* ordered GaSe₀.₅S₀.₅, neutral V_Ga (next to 1 Ga and 3 S) in a sheet, 36-atom cell, from the pure elements: SevenNet-l3i5 (machine-learned potential) formation energy E_f 2.0 eV
* GeBiSbSe₄ in R3m: DFT (LDA) stiffness matrix element C33 61.31 GPa, stiffness matrix element C44 39.26 GPa, isotropic Poisson ratio (VRH) 0.234
* MgZn₄S₃Se₂ in R3m: PET-OMat-S+D3(BJ) (machine-learned potential) bulk modulus B 66 GPa
* WSiC2 in P3m1, (11-20) surface, 7.8 Å film: DFT-PBEsol density of states within about 0.2 eV of the Fermi energy 0.372 states/eV per atom
* CsKPdCl₄ in Imma: PET-OMAD-S (machine-learned potential) Voigt–Reuss–Hill shear modulus 7.11 GPa, Hill-averaged Young's modulus 17.81 GPa, highest zone-center phonon frequency of the computed cell 329.1 cm⁻¹, enthalpy of mixing ΔH_mix from the P4/mmm end members Cs₂PdCl₄ and K₂PdCl₄ 8.156 meV/atom, isotropic Poisson ratio (VRH) 0.252, vL (polycrystal) 2.640 km s⁻¹
* beta-Ga2O3 in C2/m, (110) surface, 12.0 Å film: DFT-PBEsol (remark: doubtful: the cells may differ in a second way, such as a distortion that only some of them made, so their differences needn't come from the stated change) ionization potential 6.9 eV
* orthorhombic GeS in Pnma, P_S, 1 in 16: rVV10 substitution energy 1.8 eV
* AlGaHfMoO₈ in Cm: WC (remark: doubtful) conduction-band effective mass 2.05 m_e